| crystal | symmetry | case | theory | theoretical electronic band gap [eV] |
|---|---|---|---|---|
| MgZn5S4Se2 | P3m1 | - | DFT-HSE06 | 2.71 |
| C12H8N2Te4 | P-1 | +2% isotropic strain within the (001) plane | MS0 | 0.00 |